Computed values

## monoclinic BiBa₄AsI₂ (space group P2/m)
r2SCAN shifted to the HSE06 gap + SOC results
index of refraction along b at a wavelength of 589 nm: 2.73
refractive index n for 589 nm light polarised at 13° to the c axis: 2.81
refractive index n at 32° from [100] (λ = 589 nm): 2.88

## monoclinic Pt₅La₇ (space group C2/m)
r2SCAN meta-GGA results
rigidity modulus: 14.8 GPa
E: 40.8 GPa
Poisson's coefficient ν: 0.38
D_calc: 9.07 g/cm^3
K: 57.3 GPa
AU: 2.3

## C18H14N2S4 (space group P21/c)
r2SCAN+rVV10 results
enthalpy of formation: 0.06 eV/atom

## BaAgTe2 (space group P4/nmm)
HSE06 hybrid DFT results
theoretical electronic band gap Eg with SOC included: 0.00 eV

## tetragonal Zn₂PdHf₃ (space group P4mm)
r2SCAN meta-GGA results
remark: metallic, and in good metals electrons carry most of the heat
ratio of bulk to shear moduli (K/G): 2.20
P-wave velocity VP: 4.22 km/s
transverse wave speed cT: 2.24 km/s
average speed of sound: 2.50 km/s
θD: 285 K
amorphous limit of the lattice thermal conductivity: 0.70 W/(m·K)

## TaP2Se6 (space group R3)
r2SCAN+rVV10 results
5d-projected local density of states at the Fermi level per eV per tantalum atom: 1.47
3p-projected local density of states at the Fermi level per eV per phosphorus atom: 0.16
4p-projected local density of states at the Fermi level per eV per selenium atom: 0.21

## triclinic C₁₅H₁₅ClN₄O₄ (space group P-1)
r2SCAN + SOC results
hole-band spin splitting: 0.00 meV
linear spin-splitting coefficient for holes: 0.00 eV Å
spin-orbit-induced spin splitting in the conduction band: 0.00 meV
conduction-band spin-splitting coefficient α: 0.00 eV Å

## Y2Cu4GeSi3 (space group P-4m2)
HSE06 hybrid DFT results
theoretical electronic band gap: 0.00 eV